Calculated properties

Crystal, Space group, Functional, Result
CsHgNiF6, Imma, r2SCAN+U, spacing between the uppermost valence band and the next one of like spin 0.00 eV
ordered BaBr0.5Cl1.5, P-4m2, r2SCAN+rVV10 shifted to the HSE06 gap, "E_onset (direct absorption, α = 1/μm) 6.65 eV; calculated optical absorption onset relative to Eg 0.26 eV; E_onset (direct absorption, α = 10/μm) 7.08 eV; optical absorption coefficient for vertical transitions at a wavelength of 589 nm 0.00 per μm; theoretical maximum power conversion efficiency of a 0.5 μm thick solar cell from direct absorption 0.0 %"
Pb3O(OH)2I2, C2/m, DFT-HSE06, calculated Eg^dir 3.42 eV; calculated electronic band gap Eg with SOC included 2.86 eV; calculated spin-orbit-corrected direct band-gap energy 3.06 eV
BaZnGa3, I-4m2, DFT-r2SCAN, 4p orbital population per Ga atom (occupied states) 2.6; occupied Ga 4p band center relative to the Fermi level -2.81 eV
Cd3MnTe4, Pmm2, r2SCAN+rVV10, me*[100] 0.16 m_e; electron mass parallel to the b-axis 0.19 m_e; me*[001] 0.22 m_e
SrHgAl2Br8, R-3, r2SCAN+rVV10 shifted to the HSE06 gap, "E_onset (direct absorption, α = 1/μm) 4.08 eV; calculated optical absorption onset relative to Eg 0.35 eV; E_onset (direct absorption, α = 10/μm) 5.25 eV; optical absorption coefficient for vertical transitions at a wavelength of 589 nm 0.00 per μm; theoretical maximum power conversion efficiency of a 0.5 μm thick solar cell from direct absorption 0.0 %"
C10H10N12NiO2, P2_1/c, r2SCAN+rVV10, 3d orbital population per Ni atom (occupied states) 8.3; occupied Ni 3d band center relative to the valence band maximum -1.49 eV; 2p orbital population per C atom (occupied states) 2.4; occupied C 2p band center relative to the valence band maximum -5.55 eV; 2p orbital population per O atom (occupied states) 5.1; occupied O 2p band center relative to the valence band maximum -4.62 eV
Sc3SbN2, P6_3/mmc, DFT-r2SCAN, 450 nm reflectance 32 %; 550 nm reflectance 56 %; 633 nm reflectance 62 %; 650 nm reflectance 63 %
Mg8CuAu2, Immm, DFT-r2SCAN, intraband plasma frequency 5.94 eV; RMS Fermi velocity 9.16 ×10⁵ m/s; resistivity–mean free path product (ρλ) 13.6 ×10⁻¹⁶ Ω m²; plasma frequency along the direction where it is lowest 5.57 eV; largest intraband plasma frequency 6.47 eV; ρλ product along the best axis 12.0 ×10⁻¹⁶ Ω m²
ordered MgTa0.25Nb0.75N2, R-3m, DFT-r2SCAN, DOS(EF) 0.30 per eV per atom
Mg4GaGe3, Pmm2, DFT-r2SCAN, Ga 4s partial density of states at the Fermi level per eV per Ga atom 0.077; Ga 4p partial density of states at the Fermi level per eV per Ga atom 0.33; Ge 4s partial density of states at the Fermi level per eV per Ge atom 0.062; Ge 4p partial density of states at the Fermi level per eV per Ge atom 0.35
FrRb2At3, P-3m1, r2SCAN+rVV10 shifted to the HSE06 gap, no(589 nm) 1.84; nc(589 nm) 1.85
Li2Mg2RhPdZn2, P-4m2, DFT-r2SCAN, DOS(EF) 0.34 per eV per atom
V6MnFe, I4/mmm, DFT-r2SCAN, average net Bader charge per V atom 0.26 e; average net Bader charge per Mn atom -0.67 e; average net Bader charge per Fe atom -0.90 e
V2FeRh3, Cmmm, DFT-r2SCAN, principal EFG component Vzz at the V site 0.45 ×10²¹ V/m²; EFG asymmetry (V) 0.85; magnitude of the V quadrupole coupling constant 0.564 MHz; highest-frequency V NQR line 0.112 MHz; principal EFG component Vzz at the Fe site 1.86 ×10²¹ V/m²; EFG asymmetry (Fe) 0.48
HfRhGe, Pnma, DFT-r2SCAN, closest Rh–Ge contact distance 2.49 Å; closest Hf–Ge contact distance 2.79 Å
HfRh4Zn2Al, P4/mmm, DFT-r2SCAN, (ρλ)_max (worst transport axis) 21.9 ×10⁻¹⁶ Ω m²
C24H26N4, P-1, r2SCAN+rVV10, CBM effective mass 12.00 m_e
CaYAuTe3, P2_1/m, r2SCAN+rVV10, "DOS effective mass md* of the conduction band 0.59 m_e; effective density of states in the conduction band at 300 K 1.1e+19 cm^-3; gap to the next-higher conduction band 0.26 eV; effective hole mass 0.34 m_e; m*_DOS,h 0.63 m_e; hole effective density of states (Nv) at 300 K 1.3e+19 cm^-3"
Na3FeRh2O6, C2/m, r2SCAN+U shifted to the HSE06 gap, "E_onset (direct absorption, α = 1/μm) 3.01 eV; calculated optical absorption onset relative to Eg 0.09 eV; E_onset (direct absorption, α = 10/μm) 3.02 eV; optical absorption coefficient for vertical transitions at a wavelength of 589 nm 0.00 per μm; theoretical maximum power conversion efficiency of a 0.5 μm thick solar cell from direct absorption 4.4 %"
Fe3Ni2N, P4132, DFT-r2SCAN, 3d orbital population per Fe atom (occupied states) 6.6; occupied Fe 3d band center relative to the Fermi level -3.18 eV; 3d orbital population per Ni atom (occupied states) 8.8; occupied Ni 3d band center relative to the Fermi level -2.41 eV; 2p orbital population per N atom (occupied states) 4.4; occupied N 2p band center relative to the Fermi level -6.39 eV
Ca2Ir3PdGe4, P-4m2, DFT-r2SCAN, calculated electronic band gap 0.00 eV
CdSb6S8I4, P-1, r2SCAN+rVV10 shifted to the HSE06 gap, "calculated optical absorption onset relative to Eg 0.32 eV; E_onset (direct absorption, α = 10/μm) 2.74 eV; optical absorption coefficient for vertical transitions at a wavelength of 589 nm 0.00 per μm; theoretical maximum power conversion efficiency of a 0.5 μm thick solar cell from direct absorption 12.0 %"
LiNpSe2, R-3m, DFT-HSE06, calculated Eg^dir 1.53 eV